Calculated properties

Mg2SnZnO4 (Cmmm) was studied in SevenNet-l3i5 (machine-learned potential) (remark: doubtful: the cell and its end members may not have kept one structure), where its formation energy referenced to the Cmmm phases of Mg3ZnO4 and Sn3ZnO4 equals 159.5 meV atom⁻¹.